Computed values

## NaS in Pm-3m, at 6 GPa
DFT-PBEsol results
remark: doubtful: it includes the strain energy of another functional's geometry
enthalpy relative to the P63/mmc phase: 270.1 meV per atom

## rock-salt RbI, P = 1 GPa
TPSS results
remark: doubtful: it includes the strain energy of another functional's geometry
enthalpy relative to the P63/mmc phase: -19.55 meV per atom